| formula | symmetry | method | formation energy per atom [eV atom⁻¹] |
|---|---|---|---|
| BaY$_{2}$MnHPO$_{2}$F$_{2}$ | R3m | r2SCAN | -2.8 |
| MnSc2AlO6 | P-6m2 | r2SCAN | -3.2 |
| Zr$_{6}$MnRu$_{3}$Ga$_{2}$O$_{2}$ | R$\bar{3}$m | PBEsol | -1.2 |
| BaCu4O5 | I4/mmm | r2SCAN | -1.0 |
| NiSc$_{2}$O$_{5}$ | P$\bar{1}$ | HSE06 | -2.6 |
| FeBi | C2/m | r²SCAN+rVV10 | 0.1 |
| NaMg$_{4}$ | I4/m | r2SCAN | 0.1 |
| SrIn$_{2}$ZrN$_{4}$ | R3m | r2SCAN | -0.8 |
| Ge2N | I-4 | r2SCAN | 0.1 |
| Zn3WO5 | Cmc21 | r2SCAN | -1.6 |
| YRuGaSb$_{3}$ | I4/mmm | r²SCAN+rVV10 | -0.6 |
| In$_{2}$GeSe$_{5}$ | P$\bar{1}$ | r²SCAN+rVV10 | -0.5 |